DFT results

Formula & Space group & Case & Theory & Remark & Result \\
\hline
an isolated pair of neutral In and Hg atoms & - & lowest electronic state found, head-on collision, by centre-of-mass energy & scalar-relativistic ωB97M-V & not checked against measurements & distance of closest approach r$_0$ at E = 1000 eV 0.764 Å; distance of closest approach r$_0$ at E = 3000 eV 0.562 Å \\
β-Si$_3$N$_4$ (0001) surface with NH$_2$ and NH densities of 6.0 and 6.0 nm⁻², respectively & - & reaction N-H* + AlCl3 → N-AlCl2* + HCl (first ligand exchange), slab model with a 1.50 nm² lateral cell & RPBE//r2SCAN+rVV10 & not checked against measurements & adsorption energy of the reactant before it reacts (negative values mean binding) -1.35 eV; reaction energy ΔE, separated reactants → separated products 0.09 eV; energy change from the separated reactants to the separated products, at the energetically preferred site found 0.10 eV; reaction energy ΔE, separated reactants → adsorbed products (before desorption) 0.00 eV; energy required to desorb the gaseous product 0.09 eV \\
clean Cu(111) & - & reaction HfCl4 → HfCl3* + Cl* at a full inhibitor layer of butanethiol (bound by BuSH → C4H9S* + ½ H2; 6.1 per nm²), cell footprint 1.48 nm², gas pressure set to 10 Pa & transition-state theory on r2SCAN+rVV10 & not checked against measurements; a higher saddle may lie on the way; an inhibitor lifts off the surface, over an unknown barrier; includes a rearrangement of the surface; the inhibitors move aside, over an unknown barrier; with estimated vibrations & k$_B$ T² d ln k/dT for the reaction from the adsorbed state at 250 °C 2.14 eV; log10 of the first-order pre-exponential factor for reaction of the adsorbed species in s⁻¹ at 250 °C 12.7; log10 of the first-order rate constant for reaction of the adsorbed species, in s⁻¹, at 250 °C -7.9; log10 of the reactive uptake coefficient at 250 °C -22.6 \\
product complex of the gas-phase protolysis Ru(C2H5)Cp(CO)2 + HCl → Ru(C2H5)Cl(CO)2 + CpH & - & singlet state & PW6B95-D3(BJ)//ωB97X-D3(BJ) & not checked against measurements & enthalpy change from the free reactants at 298 K 22.8 kJ/mol \\
intralayer interstitial Si in free-standing monolayer MoTe$_2$ (2H phase) & - & - & rev-vdW-DF2 & such values missed their lab check & transition level ε(+/0) measured from the VBM -0.21 eV; transition level ε(+/0) measured down from the CBM 1.31 eV; vacuum-aligned ε(+1/0) -5.29 eV \\
amorphous silicon oxycarbide with 9% C and no H (modelled as Si42C10O64) & - & one Cl2 molecule, at one cell's bottleneck, in a ring of 7 Si and 7 O atoms, centred 2.24 Å from the nearest atom of the undisturbed glass, closest contact Cl to O 2.63 Å, at the transition state & r2SCAN+rVV10 & the glass is a bond-switching model; for the intact gas, which may also react with the glass & net Bader charge on the molecule 0.03 e; intramolecular bond length 1.973 Å; maximum host-atom displacement 0.43 Å; glass strain energy 0.75 eV \\
Ru(dmbd)(CO)3 adsorbed on Ru(0001) precovered with 7.5 H per nm² & - & 1.59 nm² cell, dmbd: 2,3-dimethylbutadiene & r2SCAN+rVV10//rev-vdW-DF2 & the same calculation in rev-vdW-DF2 missed its lab check on clean surfaces; a ligand is bound by another atom than usual; an adsorbed state may be short-lived & shift in adsorption energy vs. the clean surface (positive if weaker) 0.29 eV \\
2-atom Au cluster on the clean buckled-dimer Ge(100)-p(2×2) surface & - & adsorbed without reacting with the surface & PBEsol & the same calculation in r2SCAN+rVV10 missed its lab check; may include a change of the surface itself & energy of the heaped or upright form less the flat-lying form 1.54 eV \\
clean Co(0001) & - & reaction EtOH → C2H5O* + H* (by C-H scission; EtOH = ethanol), 0.84 nm² of surface per supercell & optB88-vdW//r2SCAN+rVV10 & r2SCAN+rVV10 missed its lab check on barriers & activation energy from the adsorbed state 0.94 eV; transition-state energy referenced to the reactants at infinite separation 0.25 eV \\
monoclinic HfO2 & P21/c & Nb on Hf's site, charge -1, spin 1, about C1 symmetry, nucleus: Nb with 7 O at 2.11 to 2.28 Å, part of the defect and with the most spin & PBEsol on HSE06 geometries & not checked against measurements & nuclear quadrupole coupling constant for niobium-93 41.1 MHz \\
SiC & F$\bar{4}$3m, #216 & antimony on a silicon site at an antiphase domain boundary lying on (110), after a lateral shift from the ideal structure, charge state +1 & HSE06 on r2SCAN geometries & not checked against measurements; the reference site may not be converged & E$_{seg}$ at the site nearest the fault plane, negative for binding -0.542 eV \\
pristine RuAl(110) & - & Cl atom (bonded to Al and 2 Ru of the surface; one of 2 alike) of reacted GaCl3 (split into ClGa (on Ru) and 2 × Cl (on Al and Ru)), areal coverage of 1.00 per square nanometer & r2SCAN ΔSCF on r2SCAN+rVV10 geometries & its lab check passed, but had no case like this; other products may be lower & Cl 2p3/2 binding energy (referenced to the Fermi level, calibrated to one measured line) 198.87 eV \\